SevenNet-0 (machine-learned potential) gives PtNiSi (space group I-4m2) a compression modulus of 184 GPa.
PBEsol predicts that LiScTe4 (space group P21/c) has a compression modulus of 35 GPa.
PBE gives Al<sub>4</sub>CoRhRu<sub>2</sub> (space group P4/mmm, no. 123) a compression modulus of 196 GPa.
LDA predicts that Ba2ZrTaO6 (space group Fm-3m) has a compression modulus of 192 GPa.
PBE gives ordered Ge<sub>0.5</sub>Si<sub>0.5</sub>O<sub>2</sub> (space group P2<sub>1</sub>/c, no. 14) a compression modulus of 234 GPa.
PET-OMat-S (machine-learned potential) gives MoTiC (space group P3m1, no. 156) a compression modulus of 210 GPa.
PET-OMat-S+D3(BJ) (machine-learned potential) predicts that Ga5AlSb6 (space group C222) has a compression modulus of 49 GPa.
MACE-MPA-0 (machine-learned potential) gives Mg<sub>2</sub>H<sub>4</sub>MoWO<sub>10</sub> (space group P1, no. 1) a compression modulus of 53 GPa.
PET-OMat-S (machine-learned potential) predicts that NbW2Mo2 (space group Fmm2) has a compression modulus of 252 GPa.
LDA gives Li<sub>2</sub>NaSb (space group P6<sub>3</sub>mc, no. 186) a compression modulus of 28 GPa.
PBE predicts that MoTiN<sub>2</sub> (space group P-6m2, no. 187) has a compression modulus of 308 GPa.
Stillinger-Weber (force field) predicts that Zn3SeTe2 (space group P3m1) has a compression modulus of 69 GPa.